Computed values

At the hybrid DFT (HSE06) level, Ta substituting for B (Ta_B) in cubic BN (No. 216) shows a shortest Ta–N bond length, q = +2 of 1.84 Å, a Ta dopant offset from the lattice site at q = +2 of 0.03 Å, a shortest Ta–N bond length, q = +1 of 1.87 Å, a Ta dopant offset from the lattice site at q = +1 of 0.03 Å, a shortest Ta–N bond length, q = 0 of 1.90 Å and a Ta dopant offset from the lattice site at q = 0 of 0.02 Å. At the hybrid DFT (HSE06) level, Ta substituting for Al (Ta_Al) in monoclinic ordered Ga0.125Al0.875N (No. 8) (an ordered alloy, on the 4b site with 4 N neighbours at a mean 1.89 Å) shows a shortest Ta–N bond length, q = +2 of 1.92 Å, a Ta dopant offset from the lattice site at q = +2 of 0.05 Å, a shortest Ta–N bond length, q = +1 of 1.95 Å, a Ta dopant offset from the lattice site at q = +1 of 0.16 Å, a shortest Ta–N bond length, q = 0 of 2.03 Å and a Ta dopant offset from the lattice site at q = 0 of 0.29 Å.